First-principles data

We ran PET-OMat-S+D3(BJ) (machine-learned potential) on a neutral As vacancy (site 3 of 7) in In5Ga2As7 (R3m) (42-atom cell, from the pure elements) and found that its ΔEf is 2.0 eV. We ran DFT (LDA) on a neutral v_Ga center (6-fold site) in Ga₈Ni₆Zn (R3̄, No. 148) (30-atom host supercell, chemical potentials taken from the elemental phases) (remark: doubtful: it includes the strain energy of another functional's geometry) and found that its ΔEf is 2.5 eV. We ran DFT (PBEsol) on a neutral v_O center in BaBiO₆Rh (P312, No. 149) (27-atom host supercell, chemical potentials taken from the elemental phases) and found that its ΔEf is 1.4 eV. When a neutral Te_Mn center in Ag₂GeMnTe₄ (I4̄2m, No. 121) (32-atom host supercell, chemical potentials taken from the elemental phases) is calculated with DFT (PBEsol), the ΔEf is 1.3 eV. When a neutral Ptᵢ center in Ba₂GaGePt₆ (R3̄m, No. 166) (30-atom host supercell, chemical potentials taken from the elemental phases) is calculated with BEEF-vdW (remark: doubtful: it includes the strain energy of another functional's geometry), the ΔEf is 1.2 eV. We ran optB88-vdW on a neutral Ga_As center (site 3 of 5) in As₅Ga₇Sb₂ (P1, No. 1) (28-atom host supercell, chemical potentials taken from the elemental phases) (remark: doubtful: it includes the strain energy of another functional's geometry) and found that its ΔEf is 1.4 eV. When a neutral v_Se center (site 2 of 4) in Ge₆SSe₄Te (P1, No. 1) (24-atom host supercell, chemical potentials taken from the elemental phases) is calculated with hybrid DFT (HSE06) (remark: doubtful: it includes the strain energy of another functional's geometry), the ΔEf is 1.9 eV. When a neutral v_Cs center in CsHSe (P1̄, No. 2) (36-atom host supercell, chemical potentials taken from the elemental phases) is calculated with hybrid DFT (HSE06) (remark: doubtful: it includes the strain energy of another functional's geometry), the ΔEf is 4.0 eV.